[DFT-r2SCAN] BiSn4As2 in C2/m: density of states within about 0.4 eV of the Fermi energy = 0.344 states/eV per atom
[DFT-PBEsol] NbTi5ZrN7 in Cm: density of states within about 0.4 eV of the Fermi energy = 0.413 states/eV per atom
[DFT-r2SCAN] Hf4TiC5 in I4/m, Sc substituting for Ti, 1 in 4: density of states within about 0.4 eV of the Fermi energy = 0.148 states/eV per atom
[r2SCAN+SOC] Ir2SrSi2 in I4/mmm, neutral antisite silicon on the iridium sublattice, 45-atom host supercell: density of states within about 0.4 eV of the Fermi energy = 0.311 states/eV per atom